First-principles data

We ran r2SCAN on L10 NiFe(110) (7.0-Å-thick slab) (remark: doubtful: it includes the strain energy of another functional's geometry) and found that its surface energy is 2.6 J/m².